TaI4 adsorbed on Al-terminated Al3Ta(110) was studied in rev-vdW-DF2 (remark: this method missed its lab check on binding energies), where its harmonic free energy of adsorption at 10 Pa (200 °C) equals -2.15 eV, its harmonic free energy of adsorption at 10 Pa (300 °C) equals -1.86 eV and its harmonic free energy of adsorption at 10 Pa (400 °C) equals -1.58 eV.
WF5 adsorbed on W(110) was studied in optB88-vdW//rev-vdW-DF2 (remark: the same calculation in rev-vdW-DF2 missed its lab check on binding energies), where its harmonic free energy of adsorption at 10 Pa (200 °C) equals -2.36 eV, its harmonic free energy of adsorption at 10 Pa (300 °C) equals -2.05 eV and its harmonic free energy of adsorption at 10 Pa (400 °C) equals -1.74 eV.
Mo(PhMe)2 adsorbed on Mo(110) was studied in rev-vdW-DF2 (remark: this method missed its lab check on binding energies), where its harmonic free energy of adsorption at 10 Pa (200 °C) equals -0.82 eV, its harmonic free energy of adsorption at 10 Pa (300 °C) equals -0.55 eV and its harmonic free energy of adsorption at 10 Pa (400 °C) equals -0.28 eV.
Within r2SCAN+rVV10//rev-vdW-DF2, SiCl4 adsorbed on Si-terminated TaSi2(10-12) (remark: the same calculation in rev-vdW-DF2 missed its lab check on binding energies) is found to have a harmonic free energy of adsorption at 10 Pa (200 °C) of 0.75 eV, a harmonic free energy of adsorption at 10 Pa (300 °C) of 0.98 eV and a harmonic free energy of adsorption at 10 Pa (400 °C) of 1.21 eV.
MoO2 adsorbed on Mo/N-terminated β-Mo2N(001) was studied in r2SCAN+rVV10//rev-vdW-DF2 (remark: the same calculation in rev-vdW-DF2 missed its lab check on binding energies), where its harmonic free energy of adsorption at 10 Pa (200 °C) equals -5.08 eV, its harmonic free energy of adsorption at 10 Pa (300 °C) equals -4.79 eV and its harmonic free energy of adsorption at 10 Pa (400 °C) equals -4.50 eV.
Within optB88-vdW//rev-vdW-DF2, adsorbed HCHO on Al/Rh-terminated RhAl(110) (remark: the same calculation in rev-vdW-DF2 missed its lab check on binding energies) is found to have a harmonic free energy of adsorption at 10 Pa (200 °C) of 0.08 eV, a harmonic free energy of adsorption at 10 Pa (300 °C) of 0.34 eV and a harmonic free energy of adsorption at 10 Pa (400 °C) of 0.59 eV.
Within r2SCAN+rVV10//rev-vdW-DF2, CH3CH(CH3)NCH2 adsorbed on Ni/Si-terminated NiSi(010) (axes b < a < c) (remark: the same calculation in rev-vdW-DF2 missed its lab check on binding energies) is found to have a harmonic free energy of adsorption at 10 Pa (200 °C) of -1.49 eV, a harmonic free energy of adsorption at 10 Pa (300 °C) of -1.21 eV and a harmonic free energy of adsorption at 10 Pa (400 °C) of -0.92 eV.
SiCl2(CH3)2 adsorbed on Cu(111) was studied in r2SCAN+rVV10//rev-vdW-DF2 (remark: the same calculation in rev-vdW-DF2 missed its lab check on binding energies), where its harmonic free energy of adsorption at 10 Pa (200 °C) equals 0.64 eV, its harmonic free energy of adsorption at 10 Pa (300 °C) equals 0.87 eV and its harmonic free energy of adsorption at 10 Pa (400 °C) equals 1.10 eV.
Within rev-vdW-DF2, Co(acac)2 adsorbed on Al/Co-terminated CoAl(110) (acac: acetylacetonate) (remark: this method missed its lab check on binding energies) is found to have a harmonic free energy of adsorption at 10 Pa (200 °C) of -1.01 eV, a harmonic free energy of adsorption at 10 Pa (300 °C) of -0.64 eV and a harmonic free energy of adsorption at 10 Pa (400 °C) of -0.27 eV.
adsorbed NH₃ on Al/Ni-terminated NiAl(110) was studied in RPBE//rev-vdW-DF2 (remark: the same calculation in rev-vdW-DF2 missed its lab check on binding energies), where its harmonic free energy of adsorption at 10 Pa (200 °C) equals 0.62 eV, its harmonic free energy of adsorption at 10 Pa (300 °C) equals 0.83 eV and its harmonic free energy of adsorption at 10 Pa (400 °C) equals 1.04 eV.
CH3CH(CH3)CH3 adsorbed on Al-terminated θ-CuAl2(001) was studied in rev-vdW-DF2 (remark: this method missed its lab check on binding energies), where its harmonic free energy of adsorption at 10 Pa (200 °C) equals 0.73 eV, its harmonic free energy of adsorption at 10 Pa (300 °C) equals 0.94 eV and its harmonic free energy of adsorption at 10 Pa (400 °C) equals 1.15 eV.
surface-bound SiH₂I₂ on IrSi (011) in the b < a < c axis setting, Si-terminated was studied in optB88-vdW//rev-vdW-DF2 (remark: the same calculation in rev-vdW-DF2 missed its lab check on binding energies; some starts fell apart, so it may be short-lived), where its harmonic free energy of adsorption at 10 Pa (200 °C) equals 0.47 eV, its harmonic free energy of adsorption at 10 Pa (300 °C) equals 0.72 eV and its harmonic free energy of adsorption at 10 Pa (400 °C) equals 0.97 eV.
cyclo[CH(SiI3)CHCHCHCH] adsorbed on Si-terminated C49-TiSi2(021) (axes a < c < b) was studied in rev-vdW-DF2 (remark: this method missed its lab check on binding energies), where its harmonic free energy of adsorption at 10 Pa (200 °C) equals 0.22 eV, its harmonic free energy of adsorption at 10 Pa (300 °C) equals 0.54 eV and its harmonic free energy of adsorption at 10 Pa (400 °C) equals 0.87 eV.
Within optB88-vdW//rev-vdW-DF2, Zn(Me-amd)(C2H5) adsorbed on Ir(111) (Me-amd: N,N'-dimethylacetamidinate) (remark: the same calculation in rev-vdW-DF2 missed its lab check on binding energies) is found to have a harmonic free energy of adsorption at 10 Pa (200 °C) of -1.29 eV, a harmonic free energy of adsorption at 10 Pa (300 °C) of -0.93 eV and a harmonic free energy of adsorption at 10 Pa (400 °C) of -0.57 eV.
cyclo[CH2CH2CH2CHCH] adsorbed on Sc/Si-terminated ScSi(010) (axes c < a < b) was studied in optB88-vdW//rev-vdW-DF2 (remark: the same calculation in rev-vdW-DF2 missed its lab check on binding energies; the program warned about an electronic state), where its harmonic free energy of adsorption at 10 Pa (200 °C) equals 0.29 eV, its harmonic free energy of adsorption at 10 Pa (300 °C) equals 0.56 eV and its harmonic free energy of adsorption at 10 Pa (400 °C) equals 0.82 eV.
H2O adsorbed on Co/Si-terminated CoSi(100) was studied in r2SCAN+rVV10//rev-vdW-DF2 (remark: the same calculation in rev-vdW-DF2 missed its lab check on binding energies; the slab's lower magnetic state isn't used), where its harmonic free energy of adsorption at 10 Pa (200 °C) equals 0.27 eV, its harmonic free energy of adsorption at 10 Pa (300 °C) equals 0.49 eV and its harmonic free energy of adsorption at 10 Pa (400 °C) equals 0.71 eV.